When the reaction CH3NH* → CH3* + NH* on Ru(10-11) is calculated with harmonic transition-state theory on RPBE//rev-vdW-DF2, the log10 of the forward rate constant in s⁻¹ at 200 °C is 0.1, the log10 of the forward rate constant in s⁻¹ at 300 °C is 2.5, the log10 of the forward rate constant in s⁻¹ at 400 °C is 4.1 and the lg(k_rev/s⁻¹) at 300 °C, site-normalised, unit coverages is -4.9. When the reaction Al(CH3)2Br* → Al(CH3)Br* + CH3* on Mo(321) is calculated with harmonic transition-state theory on r2SCAN+rVV10//rev-vdW-DF2 (remark: the same calculation in rev-vdW-DF2 missed its lab check on barriers; the saddle is mainly another motion than the bond's breaking; further bonds break past the saddle), the log10 of the forward rate constant in s⁻¹ at 200 °C is 12.1, the log10 of the forward rate constant in s⁻¹ at 300 °C is 12.3, the log10 of the forward rate constant in s⁻¹ at 400 °C is 12.4, the lg(k_rev/s⁻¹) at 300 °C, site-normalised, unit coverages is 6.5 and the log10 of the reactive sticking coefficient at 300 °C is 0.0. We ran harmonic transition-state theory on r2SCAN+rVV10//rev-vdW-DF2 on Ir(CH2CHCH2)3* + O* → Ir(CH2CHCH2)2(CH2CHCH)* + OH* on Ir(211) (remark: the same calculation in rev-vdW-DF2 missed its lab check on barriers) and found that its log10(kf/s⁻¹) at 200 °C, per site at unit coverages is -9.7, its log10(kf/s⁻¹) at 300 °C, per site at unit coverages is -5.9, its log10(kf/s⁻¹) at 400 °C, per site at unit coverages is -3.2 and its lg(k_rev/s⁻¹) at 300 °C, site-normalised, unit coverages is -10.6. We ran harmonic transition-state theory on optB88-vdW//rev-vdW-DF2 on PF2(a) → PF(a) + F(a) on the Rh(111) facet (remark: the same calculation in rev-vdW-DF2 missed its lab check on barriers) and found that its log10 of the forward rate constant in s⁻¹ at 200 °C is 4.5, its log10 of the forward rate constant in s⁻¹ at 300 °C is 5.9, its log10 of the forward rate constant in s⁻¹ at 400 °C is 7.0 and its lg(k_rev/s⁻¹) at 300 °C, site-normalised, unit coverages is 8.9.